Simulation summary

| compound | space group | case | functional | remark | result |
|---|---|---|---|---|---|
| anatase (TiO₂) | - | V(Ti)–Hᵢ pair | DFT (r2SCAN) | - | metastable E(-/2-) - E_VBM 1.21 eV; metastable E(2-/3-) - E_VBM 0.37 eV |
| m-ZrO₂ | - | Ca(Zr)–Fᵢ pair | hybrid DFT (HSE06) | Ca_Zr–F_i can rearrange into a lower defect | metastable E(2-/3-) - E_VBM 1.83 eV; metastable E_CBM - E(2-/3-) 3.37 eV |
| hexagonal La₂O₃ | P3̄m1, trigonal | Si(La)–Oᵢ pair | DFT (r2SCAN) | - | metastable E(+/0) - E_VBM 1.04 eV; metastable acceptor ionization energy (0/-) 0.66 eV |
| wurtzite AlN | P63mc | Si on Al's site | DFT (r2SCAN) | - | metastable acceptor ionization energy (0/-) 4.88 eV |
| monoclinic HfO₂ | P2₁/c, monoclinic | In(Hf)–Sr(Hf) pair | DFT (r2SCAN) | - | metastable E(2-/3-) - E_VBM 1.01 eV |
| α-quartz SiO₂ | - | As(Si) | PBE0 | - | metastable E(+/0) - E_VBM 4.84 eV; metastable acceptor ionization energy (0/-) 4.72 eV |
| cubic Sc₂O₃ | Ia3̄, cubic | Mg(Sc)–Zr(Sc) pair | PBE0 | - | metastable acceptor ionization energy (0/-) 5.84 eV; metastable E(-/2-) - E_VBM 5.78 eV |
| zinc-blende GaSb | F4̄3m, cubic | V(Sb) | DFT (r2SCAN) | v_Sb can rearrange into a lower defect | metastable E(+/0) - E_VBM 0.27 eV |